DFT results

orthorhombic CuZn5 (space group Cmmm, orthorhombic)
functional: SCAN+rVV10
density of states within about 0.2 eV of the Fermi level: 0.278 states/eV per atom